Calculated properties

With r²SCAN, we obtain for La12PdGa3 [Im-3m] a density of 6.90 g/cm³, an energy above competing phases of 120 meV/atom, a cohesive energy of 4.01 eV/atom and a states at Fermi level of 1.15 per eV per atom. Calculations on silver selenite (Ag2SeO3) [P31m] with r2SCAN+rVV10 yield a theoretical least direct gap of 1.51 eV. Calculations on TiNaCsO3 [Cmcm] with the Bethe-Salpeter equation (on r2SCAN's bands) yield a total oscillator strength of the first bright exciton of 0.19 per nm³, a height of the lowest singlet exciton above the lowest triplet of 41.3 meV, a best-polarised oscillator strength of the first bright exciton of 0.6 per nm³, a binding energy of the lowest singlet exciton by the Bethe-Salpeter equation of 1.599 eV, a height of the first bright exciton above the lowest singlet of 219 meV and a separation of the lowest singlet from the first that isn't dark of 0.000 meV. With r2SCAN+rVV10, we obtain for Zr2CHF [P3m1] a theoretical band gap of 0.00 eV. With PBEsol with the coupling to phonons, we obtain for Ti4Mo3Zn [Im-3m] a Sommerfeld coefficient γ of 45.27 mJ/(mol K²). With r2SCAN+rVV10, we obtain for ScZnKSe3 [Cmcm] a volume of 24.8 Å³ per atom. With PBEsol with the coupling to phonons, we obtain for CaBeSi [P-6m2] a Sommerfeld coefficient γ of 3.87 mJ/(mol K²). Calculations on RbBr2Cl [Pnma] with HSE yield a theoretical band gap of 3.45 eV. With PBEsol, harmonic, we obtain for TlRbI2 [P4/mmm] (element: Tl) a frequency of the lowest optical phonon at the zone's centre by PBEsol (negative if imaginary) of -14 cm⁻¹, a highest phonon at Γ without the LO shift by PBEsol of 88 cm⁻¹, a lowest phonon among the waves that double the cell (negative if imaginary) by PBEsol of -12 cm⁻¹, a most imaginary phonon (negative, or 0 if there is none) by PBEsol of -14 cm⁻¹ and a top of the phonon spectrum by PBEsol of 100 cm⁻¹. With r²SCAN, we obtain for ZnICl [I212121] a mean lattice thermal conductivity with one isotope of each element at 300 K by the Boltzmann equation in r2SCAN of 0.48 W/(m K) and a share of the heat-carrying phonons' scattering that is by four-phonon collisions at 300 K by the Boltzmann equation in r2SCAN of 44 %. With r²SCAN, we obtain for Ti5N4H [R-3m] a spread of the superconducting gap over the Fermi surface in r2SCAN of 33 %, a coherence length without defects in r2SCAN of 10 nm, a London penetration depth without defects of 74 nm, a product of λ and the phonons' mean square energy in r2SCAN of 1838 meV² and a logarithmic mean energy of the phonons that couple in r2SCAN of 35.5 meV. Calculations on NbBiSr2O6 [R3] with r2SCAN, an upper bound yield a depth of the polar well of 18.8 meV per atom and a barrier to reversing the polarisation of 39.5 meV per atom. Calculations on Al2Os3La [P6/mmm] with r²SCAN (remark: the magnetic order is undecided) yield a largest atomic moment of 0.54 μB, a magnetisation of 0.18 T, a size of the spin polarisation at Fermi level of 1 % and a lead of parallel spins over the best other order of 3 meV per magnetic atom. Calculations on sodium tetrafluoroaurate (NaAuF4) [I4/mcm] (gap: HSE06, wavelength: 589, thickness: 500) with r2SCAN with independent particles and HSE06's gap, at 589 nm yield a refractive index at 589 nm, if that lies below the direct gap of 1.65 and a birefringence at 589 nm, if that lies below the direct gap of 0.118. Calculations on Ag8Yb [I4/mmm] with r²SCAN yield a bulk modulus of 86 GPa. With r2SCAN+D4, we obtain for AlSbO3 [P-31m] a volume of 17.7 Å³ per atom. With r2SCAN+rVV10, we obtain for GaNaI3Br [P21/c] a theoretical least direct gap of 3.08 eV. Calculations on SnZnK7Rb [P3m1] with r2SCAN with the coupling to phonons yield a Sommerfeld coefficient γ in r2SCAN of 14.77 mJ/(mol K²). With r2SCAN+rVV10, we obtain for BaCsP [F-43m] a magnetic moment of 0.00 μB per atom. With r²SCAN, we obtain for CaNbN2 [R-3m] a volume of 12.1 Å³ per atom. Calculations on Ba2Mg3Cd [R-3m] with r2SCAN+rVV10 yield a density of 3.93 g/cm³, an energy above competing phases of 31 meV/atom, a cohesive energy of 2.02 eV/atom and a states at Fermi level of 1.19 per eV per atom. With r²SCAN, we obtain for AuRbCs [Cmcm] a density of 3.64 g/cm³, an energy above competing phases of 83 meV/atom, a cohesive energy of 1.78 eV/atom and a states at Fermi level of 0.64 per eV per atom. With r2SCAN+U, we obtain for KLiNiF6 [F-43m] a formation energy of -2.33 eV per atom. With HSE, we obtain for TiCaN2 [I-42d] a theoretical band gap of 3.78 eV. Calculations on Bi2Ni2MgTh [P-4m2] with r2SCAN+rVV10 yield a volume of 22.6 Å³ per atom. Calculations on TiLi2S3 [Fddd] with HSE yield a theoretical least direct gap of 1.59 eV. With PBEsol, at 300 K with vibrations, we obtain for Zr2MnLi2Br12 [P-31m] a volume at 300 K with vibrations by PBEsol of 29.26 Å³ per atom. Calculations on lanthanum diarsenide (LaAs2) [Cc] with r2SCAN+rVV10 yield a magnetic moment of 0.00 μB per atom. Calculations on La3O2NSe [R3m] with r²SCAN yield a density of 6.38 g/cm³, an energy above competing phases of 27 meV/atom and a cohesive energy of 6.37 eV/atom. Calculations on CuYbGeH [P4/nmm] with GGA-PBE yield a magnetic moment of 0.00 μB per atom. With HSE, we obtain for CaH4As2O8 [P-1] a theoretical least direct gap of 6.15 eV. With r2SCAN+rVV10, we obtain for BiRa2 [I4/mmm] a density of 7.48 g/cm³, an energy above competing phases of 41 meV/atom, a cohesive energy of 2.82 eV/atom and a states at Fermi level of 0.43 per eV per atom.